First-principles data

## amorphous In-Zn mixed oxide with a molar In-to-Zn ratio of 2:1, Zn atom (bonded to 4 O at 1.98 to 2.12 Å), quenched structure 6, no defects
r2SCAN meta-GGA results
remark: such values missed their lab check; a learned potential made the glass
QCC C_Q for Zn-67: -17.2 MHz
EFG asymmetry parameter η: 0.81

## amorphous indium gallium zinc oxide with an atomic ratio of In:Ga:Zn = 2:1:2, Zn atom (neighbours O at 1.94, 1.98, 2.04 and 2.18 Å; nearest metal In at 3.04 Å; 2.11 Å from the defect) at an O vacancy (charge +2; the missing O was bonded to 2 In, 1 Ga and 1 Zn; nearest metals Ga at 1.6 Å, Zn at 2.1 Å, In at 2.6 Å, In at 2.8 Å and Zn at 3.4 Å)
HSE06 on r2SCAN geometries results
remark: such values missed their lab check; a learned potential made the glass; the sign means little, as η is near 1
QCC C_Q for Zn-67: -18.9 MHz
EFG asymmetry parameter η: 0.93